Simulation summary

tetragonal Ir₂TiAl (I4/mmm, #139) by r2SCAN => density 13.39 g/cm³, energy above competing phases -58 meV/atom, cohesive energy 6.71 eV/atom, states at Fermi level 0.22 per eV per atom
cubic ZnBe₃Se₄ (P4̄3m, #215) by r2SCAN => lattice thermal conductivity along a at 300 K by the Boltzmann equation in r2SCAN 28.81 W/(m K), lattice thermal conductivity along b at 300 K by the Boltzmann equation in r2SCAN 28.81 W/(m K), lattice thermal conductivity along c at 300 K by the Boltzmann equation in r2SCAN 28.81 W/(m K), free path beyond which half of the heat is carried at 300 K by the Boltzmann equation in r2SCAN 166.9 nm, mean lattice thermal conductivity with one isotope of each element at 300 K by the Boltzmann equation in r2SCAN 33.06 W/(m K), share of the heat-carrying phonons' scattering that is by four-phonon collisions in r2SCAN at 300 K 6.11 %
MgB9N (R-3m) by HSE06 => calculated band gap 2.4 eV
orthorhombic Rb₂Cd₅As₄ (Cmcm, #63) by r2SCAN+rVV10 => formation energy -0.4 eV per atom